{"formula": "atomic P on the stepped Mo(321) surface", "case": "1.8 P atoms/nm², most stable site", "xc": "rev-vdW-DF2", "vertical position of P above the clean surface's outermost atoms [Å]": 0.61, "nearest-neighbor P–Mo distance [Å]": 2.48, "Bader effective charge of P [e]": -0.79}
{"formula": "single P-for-Al substitution 4.2 Å under the mixed Al–Ni termination of NiAl(110)", "xc": "rev-vdW-DF2", "vertical position of P above the clean surface's outermost atoms [Å]": -4.19, "off-center displacement of P [Å]": 0.02, "nearest-neighbor P–Ni distance [Å]": 2.35, "Bader effective charge of P [e]": -0.43, "maximum relaxation distance of any host atom [Å]": 0.15}
{"formula": "phosphorus replacing one molybdenum atom 2.3 Å below the tetragonal MoSi2(110) surface terminated by molybdenum and silicon", "case": "off-site relaxation of P", "xc": "rev-vdW-DF2", "remark": "metastable, as a structure with a displaced host atom lies lower", "vertical position of P above the clean surface's outermost atoms [Å]": -1.23, "off-center displacement of P [Å]": 1.18, "nearest-neighbor P–Si distance [Å]": 2.28, "nearest-neighbor P–Mo distance [Å]": 2.51, "Bader effective charge of P [e]": -0.88, "maximum relaxation distance of any host atom [Å]": 0.84}
{"formula": "one P atom replacing one Al atom 5.3 Å under the Al-terminated (110) face of Al3Ta", "xc": "rev-vdW-DF2", "vertical position of P above the clean surface's outermost atoms [Å]": -5.34, "off-center displacement of P [Å]": 0.00, "nearest-neighbor P–Al distance [Å]": 2.70, "nearest-neighbor P–Ta distance [Å]": 2.78, "Bader effective charge of P [e]": -1.44, "maximum relaxation distance of any host atom [Å]": 0.09}